Calculated properties

Calculations on an O atom (bonded to 2 In, 1 Ga and 1 Zn; 3.54 Å from the defect) at interstitial H (charge -1; as H on metal; nearest metals Ga at 1.7 Å, Zn at 1.7 Å, Zn at 2.8 Å, Ga at 3.1 Å and Zn at 3.2 Å) in amorphous InGaZnO4 with HSE06 on r²SCAN geometries (remark: such values missed their lab check; a learned potential made the glass; usually not the lowest form at this charge) yield a ¹⁷O quadrupole coupling C_Q (eQV_zz/h) of 3.12 MHz.
Calculations on the reaction Al(CH3)3Cl* + Cu* → Al(CH3)2Cl* + Cu(CH3)* on Cu(111) with RPBE//rev-vdW-DF2 (remark: this method puts whole depositions too far uphill) yield a ΔE of reaction with adsorbates at infinite separation of -0.54 eV.
With PBEsol ΔSCF on r²SCAN+rVV10 geometries, we obtain for a C atom (in C2H6NSn; bonded to 3 H and N; one of 2 alike) of the adsorbed product of the step O-H* + (O)2Sn(NMe2)2* → (O)3Sn(NMe2)* + HNMe2 (earlier: Sn(NMe2)4 binds at O-H and loses NMe2 as HNMe2, then the grafted group loses NMe2 as HNMe2 to another O-H) on amorphous SiO2 with a surface OH density of 4.1 nm⁻² (coverage 0.69 per nm²) (remark: its lab check passed, but had no case like this; one small patch, and a learned potential made the glass; the surface is metastable, as it has a lower form; the product may have lower forms) a binding energy E_b of the carbon 1s level with respect to the vacuum level of the surface without adsorbates (calibrated to one measured line) of 291.27 eV.
With r²SCAN+rVV10, we obtain for an O atom (in C5MoO5; bonded to C; O-C 1.14 Å; one of 2 alike) of the adsorbed product of the step Mo(CO)6 → Mo(CO)5* + CO on (-111)-oriented monoclinic HfO2 after surface hydroxylation (2.3 × 10¹⁴ terminal and 2.3 × 10¹⁴ bridging OH groups/cm²) (coverage 0.76 per nm²) (remark: the product may have lower forms) a height h above the top non-H atom of the adsorbate-free slab of 2.5 Å.
Calculations on the aqueous conversion of [Co(OH)2(H2O)4]⁺ (octahedral, singlet) to [Co(OH)2(H2O)3]⁺ (trigonal bipyramidal, quintet) (balanced by liquid water) with LC-ωPBE-D3(BJ)/SMD//B3LYP-D4 with no outer waters (remark: not checked against measurements) yield a ΔG° at 25 °C of -4.7 kJ mol⁻¹.
With rev-vdW-DF2, we obtain for the band of the O-H stretch of OH bonded to two Al (the higher in wavenumber of 2 such; one mode per cell) at the reacting site before the step O-H* + SiH3(NSi2H6) → O-SiH3* + disilazane on hydroxylated α-Al2O3(0001), with 15.3 bridging OH per nm² (1.4 nm² cell) a mean bond length ⟨r⟩ of the stretching bonds of 0.968 Å.
With optB88-vdW//rev-vdW-DF2, we obtain for TiI3 on the Si-terminated C49-TiSi2(021) surface (a < c < b) (remark: the same calculation in rev-vdW-DF2 missed its lab check on binding energies) a harmonic ΔG_ads at 200 °C, 10 Pa of -1.42 eV, a harmonic ΔG_ads at 300 °C, 10 Pa of -1.13 eV and a harmonic ΔG_ads at 400 °C, 10 Pa of -0.84 eV.
Calculations on a surface Ru atom (bonded to O and 9 Ru, and to C of the adsorbate; 1.1 Å below the adsorbate-free surface's top heavy atom) beside intact adsorbed COS on Ru(0001) with one hcp-bound O atom per four top-layer Ru atoms (2×2 periodicity) (coverage 0.99 per nm²) with r²SCAN on r²SCAN+rVV10 geometries (remark: partly dissociated, with a bond stretched by over 18%; at best metastable, as a reacted form is lower) yield a Q_Bader of Ru (ground state) of 0.34 e and a Ru Bader charge (core-hole state, incl. hole charge) of -0.01 e.